Simulation summary

With DFT (r2SCAN), we obtain for tetragonal Ga1 Li2 O4 Tl1 [I4̄2m] a ΔEf of -1.73 eV atom⁻¹.

Calculations on tetragonal Mg1 Nd2 O2 Se2 [P4₂/nmc] with DFT-PBE yield a volume of 21.4 Å³ per atom.

With DFT (r2SCAN), we obtain for tetragonal F6 Hg1 Tl2 [P4mm] a theoretical direct gap Eg^dir of 2.68 eV.

With the RPA on formation and cohesion (on PBEsol's orbitals), we obtain for full-Heusler Ru₂TiAl (remark: from hcp Ti) an E_f (RPA) of -0.74 eV atom⁻¹.